Calculated properties

| Crystal | Space group | Case | Theory | E_vac − E_CBM [eV] |
|---|---|---|---|---|
| trigonal In3PAs2(11-20) surface | No. 156 | 8.6 Å thick layer | AM05 | 3.88 |